the gas-phase dissociative electron attachment e⁻ + SnMe3(OH) → SnMe3 + OH⁻ was studied in r²SCAN-D4//ωB97X-D3(BJ) (remark: not checked against measurements), where its 0 K thermochemical threshold energy equals 2.32 eV.

the gas-phase dissociative ionization e⁻ + AlMe2(nBu) → AlMe(nBu) + CH3⁺ + 2 e⁻ was studied in PBE0-D3(BJ)//ωB97X-D3(BJ) (remark: not checked against measurements), where its 0 K thermochemical threshold energy equals 13.38 eV.

Within B2GP-PLYP-D3(BJ)//ωB97X-D3(BJ), the gas-phase dissociative ionization e⁻ + nPrCHO → CH3CH2CHCHO⁺ (rearranged) + H + 2 e⁻ (parent molecule: butanal) (remark: this method's mean absolute error is over its lab check's limit) is found to have a 0 K thermochemical threshold energy of 10.53 eV.

Within B2GP-PLYP-D3(BJ)//ωB97X-D3(BJ), dissociative electron attachment to gas-phase CHF₂CHF yielding C₂HF₃⁻ + H (parent molecule: 1,2,2-trifluoroethyl radical) (remark: not checked against measurements) is found to have a 0 K thermochemical threshold energy of 2.47 eV.

the gas-phase dissociative ionization e⁻ + SeCl(NHMe) → Se(NHMe) + Cl⁺ + 2 e⁻ was studied in ωB97M-V//ωB97X-D3(BJ) (remark: not checked against measurements), where its 0 K thermochemical threshold energy equals 15.55 eV.

dissociative electron ionisation of an isolated WO₂I molecule into WOI⁺, atomic oxygen and 2 outgoing electrons was studied in r²SCAN-D4//ωB97X-D3(BJ) (remark: not checked against measurements), where its 0 K thermochemical threshold energy equals 15.45 eV.

Within CCSD(T)//ωB97X-D3(BJ), the gas-phase dissociative ionization e⁻ + SeMe(SH) → Se(SH)⁺ + CH3 + 2 e⁻ (remark: not checked against measurements; a ground state's spin is unsure) is found to have a 0 K thermochemical threshold energy of 11.48 eV.

Within B2GP-PLYP-D3(BJ)//ωB97X-D3(BJ), dissociative electron attachment to gas-phase BrNO yielding NO⁻ + Br (remark: not checked against measurements) is found to have a 0 K thermochemical threshold energy of 1.00 eV.

Within B2GP-PLYP-D3(BJ)//ωB97X-D3(BJ), the gas-phase dissociative ionization e⁻ + Ir(CO)(PH3) → Ir(PH3) + CO⁺ + 2 e⁻ (remark: not checked against measurements) is found to have a 0 K thermochemical threshold energy of 16.53 eV.

Within r²SCAN-D4//ωB97X-D3(BJ), the gas-phase dissociative ionization e⁻ + CF3O → CF3⁺ + O + 2 e⁻ (parent molecule: trifluoromethoxy radical) (remark: not checked against measurements) is found to have a 0 K thermochemical threshold energy of 13.36 eV.

the gas-phase dissociative electron attachment e⁻ + MoO2Cl(OEt) → MoOCl(OEt)⁻ + O was studied in CCSD(T)//ωB97X-D3(BJ) (remark: not checked against measurements; some of this molecule's thresholds have a large triples correction), where its 0 K thermochemical threshold energy equals 4.86 eV.

the gas-phase dissociative ionization e⁻ + NiCpH → NiH + Cp⁺ + 2 e⁻ was studied in r²SCAN-D4//ωB97X-D3(BJ) (remark: not checked against measurements), where its 0 K thermochemical threshold energy equals 11.28 eV.

dissociative electron ionisation of an isolated SiFClBrI molecule into SiFClI⁺, atomic bromine and 2 outgoing electrons was studied in r²SCAN-D4//ωB97X-D3(BJ) (remark: not checked against measurements), where its 0 K thermochemical threshold energy equals 11.76 eV.

Within r²SCAN-D4//ωB97X-D3(BJ), the gas-phase dissociative electron attachment e⁻ + ZnMe(tBu) → Zn(tBu) + CH3⁻ (remark: not checked against measurements) is found to have a 0 K thermochemical threshold energy of 2.84 eV.

the gas-phase dissociative ionization e⁻ + SiMe2(OSiMe3) → SiMe2 + OSiMe3⁺ (rearranged) + 2 e⁻ was studied in r²SCAN-D4//ωB97X-D3(BJ) (remark: not checked against measurements), where its 0 K thermochemical threshold energy equals 10.81 eV.

the gas-phase dissociative ionization e⁻ + Si(O)MeF → SiOF + CH3⁺ + 2 e⁻ was studied in r²SCAN-D4//ωB97X-D3(BJ) (remark: not checked against measurements), where its 0 K thermochemical threshold energy equals 13.64 eV.